Task: estimate the MS-PBEl result for tetragonal AlCrGa₂Rh₄ (No. 123).
Answer: net magnetic moment μ 0.00 Bohr magnetons per atom

Q: What does r²SCAN+rVV10 give for trigonal AgO₆OsTa (No. 149)?
A: The net magnetic moment μ is 0.22 Bohr magnetons per atom.

Q: What does DFT (r2SCAN) give for trigonal CoCuIn₂Ni₂ (No. 156) (-1.5% biaxial strain parallel to (0001))?
A: The net magnetic moment μ is 0.27 Bohr magnetons per atom.

Q: What does vdW-DF2 give for tetragonal CuEuFTe (No. 129)?
A: The net magnetic moment μ is 1.75 Bohr magnetons per atom.